We ran HSE06 ΔSCF on an N atom (bonded to 3 Si at 1.69 to 1.78 Å; 2.9 Å from the defect's centre; 6.5 Å into the amorphous Si3N4 from the interface) at an N vacancy (charge -1; 4.6 Å into the amorphous Si3N4 from the interface) in a stack of SiO2-on-Si3N4 structure (remark: atoms' shifts narrowly missed their lab check; one small model of the interface) and found that its core-level N 1s binding-energy shift (relative to the mean line inside the amorphous Si3N4 without the defect) is -1.35 eV.
We ran HSE06 (partly with r2SCAN force constants) + T-matrix and Boltzmann transport on Er on Si's site in β-Si3N4 (P63/m) (charge -1, no free-carrier scattering, 1e20 defects/cm³, averaged over directions) (remark: the same calculation in r2SCAN missed its lab check on dopants that give free carriers; the defect's scattering is probably a little low; this method makes the pure crystal's conductivity far too high; a defect's relative effect may be much too large) and found that its reduction of the lattice thermal conductivity at 300 K is 76 %.
We ran r²SCAN on a Zn atom (bonded to 3 O and 1 H; to 4 O without the defect; 1.73 Å from the defect) at interstitial H (charge -1; as H on metal; nearest metals Zn at 1.6 Å, Zn at 1.7 Å, Zn at 2.6 Å, Zn at 2.6 Å and Zn at 2.8 Å) in amorphous indium zinc oxide with an atomic In:Zn ratio of 1:3 (remark: such values missed their lab check; a learned potential made the glass; usually not the lowest form at this charge; includes a lasting rearrangement of the glass) and found that its quadrupole coupling C_Q of ⁶⁷Zn is 20.2 MHz and its field-gradient asymmetry η is 0.72.
We ran RPBE + transition-state theory with r2SCAN vibrations on Y_Si–V_Si defect complex in YSi (yttrium monosilicide) (Cmcm) (remark: the same calculation in r2SCAN missed its lab check on diffusion in compounds; a lower path may exist) and found that its log10 of the defect's own diffusion coefficient in cm²/s at 300 °C (along b) is -32.7.
When the I-transfer step from adsorbed MoI2 to the Mo(321) surface, MoI2* → MoI* + I* is calculated with RPBE//rev-vdW-DF2 (remark: DFT didn't follow the whole path), the activation barrier from the adsorbed reactant is 0.24 eV.
We ran RPBE//rev-vdW-DF2 on the reaction H2O* → OH* + H* on Ru(0001) (remark: not checked against measurements) and found that its reaction energy (each species adsorbed separately) is -0.28 eV.
When Ga diffusing interstitially in anatase titanium(IV) oxide (path: the lowest for long-range travel, charge +3) is calculated with HSE06 (remark: not checked against measurements), the migration barrier is 0.90 eV, the migration volume (positive if pressure raises the barrier) is -0.2 Å³, the slope of the migration barrier with tensile biaxial strain in the (001) plane is 20 meV/%, the slope of the migration barrier with tensile strain under uniaxial stress along [100] (minimum over orientations) is -53 meV/% and the slope of the migration barrier with tensile strain under uniaxial stress along [100] (maximum over orientations) is 70 meV/%.
When a vanadium atom occupying a Si lattice site in alpha-quartz silicon(IV) oxide (in its lowest form at each charge) is calculated with DD-r2SCAN (remark: not checked against measurements), the relaxation volume (charge +1, Fermi level at the valence band top) is 3.3 Å³, the relaxation volume (charge +1, Fermi level at the conduction band bottom) is 23.9 Å³, the slope of the formation energy with tensile biaxial strain in the (001) plane (charge +1, Fermi level at the valence band top) is -6 meV/%, the slope of the formation energy with tensile strain under uniaxial stress along [100] (charge +1, Fermi level at the valence band top, minimum over orientations) is -6 meV/% and the slope of the formation energy with tensile strain under uniaxial stress along [100] (charge +1, Fermi level at the valence band top, maximum over orientations) is 5 meV/%.
We ran r²SCAN on a Zn atom (bonded to 4 O; 3.36 Å from the defect) at an O vacancy holding one H (charge -1; as H on metal; the missing O was bonded to 2 In and 1 Ga; nearest metals Ga at 1.9 Å, In at 2.0 Å, In at 2.2 Å, Zn at 3.3 Å and Zn at 3.4 Å) in reduced-density amorphous InGaZnO4 (ρ = 4.75 g cm⁻³) (remark: such values missed their lab check; a learned potential made the glass; the structure isn't a minimum in HSE06; metals trap two of the electrons, and in HSE06 such forms are almost never as stable as charge +1) and found that its quadrupole coupling C_Q of ⁶⁷Zn is 20.6 MHz and its field-gradient asymmetry η is 0.64.
When a missing O atom complexed with a missing O atom in hexagonal lanthanum sesquioxide (charge +1, spin 1/2, on the O site with 6 La at a mean 2.73 Å and the O site with 4 La at a mean 2.39 Å, about Cs symmetry, nucleus: O with 6 La at 2.55 to 2.80 Å, 6.18 Å from the atom with the most spin, mean of 2 alike) is calculated with PBEsol on HSE06 geometries, the isotropic ¹⁷O hyperfine coupling a is -4.60 MHz, the axial ¹⁷O hyperfine coupling b (A∥ = a + 2b) is -0.71 MHz, the quadrupole coupling eQVzz/h of ¹⁷O is 0.35 MHz and the net spin on the atom (in its Voronoi cell) is 0.007 electrons.
When the gas-phase reaction GaH2(OSiMe3) → GaH + SiMe3(OH) is calculated with transition-state theory on r2SCAN-D4//PBE0-D3(BJ) (remark: not checked against measurements), the log10 of the high-pressure rate constant in s⁻¹ (200 °C) is -10.9, the log10 of the high-pressure rate constant in s⁻¹ (300 °C) is -6.6 and the log10 of the high-pressure rate constant in s⁻¹ (400 °C) is -3.5.
We ran PBE0-D3(BJ)//ωB97X-D3(BJ) on the unimolecular decomposition of SiClI(g) to SiCl(g) and I(g) (remark: not checked against measurements) and found that its bond dissociation energy at 0 K is 2.98 eV.
We ran transition-state theory on optB88-vdW//r2SCAN+rVV10 on the reaction Hf(NMe2)4 → C8H23HfN4* + H* (by C-H scission; Hf(NMe2)4 = tetrakis(dimethylamido)hafnium) at a full inhibitor layer of chlorotrimethylsilane (bound by SiMe3Cl → SiC3H9* + Cl*; 2.0 per nm²) on clean W(110) (1.48 nm² cell, gas at 10 Pa) (remark: not checked against measurements; the inhibitors move aside, over an unknown barrier; with estimated vibrations) and found that its Arrhenius activation energy of the reaction from the adsorbed state (250 °C) is 0.80 eV, its log10 of the rate constant of the reaction from the adsorbed state in s⁻¹ (250 °C) is 0.8 and its log10 of the reaction probability per collision (250 °C) is -8.5.
We ran r²SCAN on a Si interstitial in AlAs (aluminium arsenide) (remark: the spin is unsure; a lower state may be missing) and found that its unpaired electrons (charge +2) is 0.0, its unpaired electrons (charge +1) is 1, its unpaired electrons (charge 0) is 0.0, its unpaired electrons (charge -1) is 1, its local moment on the Si atom (charge +1, in its PAW sphere) is 0.16 μB and its local moment on the Si atom (charge -1, in its PAW sphere) is 0.17 μB.
When an O atom (in C2HF3O2; bonded to C, and to Si of the surface) of reacted CF3COOH (inserted into a surface Si-Si bond) on Si(100)-(2×1), with one OH and one H on each dimer, and every OH on the same side of the row (coverage 0.85 per nm²) is calculated with r2SCAN ΔSCF on r2SCAN+rVV10 geometries (remark: other products may be lower), the core-level O 1s binding energy (from the vacuum level of the adsorbate-free surface, calibrated to one measured line) is 536.58 eV.
When ScCl3* dissociation to ScCl2* and Cl* on the Al/Sc-terminated Al3Sc(111) surface at a preadsorbed Al coverage of 16.4 nm⁻² (1.16 nm² cell) is calculated with harmonic transition-state theory on r2SCAN+rVV10//rev-vdW-DF2 (remark: the same calculation in rev-vdW-DF2 missed its lab check on clean surfaces' barriers; the surface itself rearranges; the barrier may be too high, as the path starts above the reactants' lowest state; the layer rearranges into a lower form than its reference; may be too fast, as any rise to the separated fragments isn't counted), the log10 of the forward rate constant in s⁻¹ (200 °C) is 2.6, the log10 of the forward rate constant in s⁻¹ (300 °C) is 4.4 and the log10 of the forward rate constant in s⁻¹ (400 °C) is 5.7.